At the PBE level, Mg6As2BiSb (Fmm2) shows a calculated electronic gap between occupied and empty levels of 0.061 eV.
At the rSCAN level, a S_Cl center in ReCs2Cl6 (Fm-3m) (1 in 24) shows a calculated electronic gap between occupied and empty levels of 0.000 eV.